With PET-MAD-S 1.6 (machine-learned potential), we obtain for orthorhombic PdTe2 in Pbca (under 1 GPa pressure) an enthalpy difference with respect to the pyrite-type structure of 0.000 meV atom⁻¹.